1. Ti₃Ru₃AsP₂ [P3, trigonal], spin-orbit: if heavy: r2SCAN with the coupling to phonons Sommerfeld coefficient γ (r2SCAN, SOC-corrected where applicable) 67.34 mJ/(mol K²)